First-principles data

crystal	space group	theory	shear modulus [GPa]	Young's modulus [GPa]	Poisson ratio	density [g/cm³]	hydrostatic bulk modulus [GPa]	universal anisotropy index
SrCuIn6	P4/mmm	r²SCAN	20.4	53.7	0.32	6.76	48.5	0.17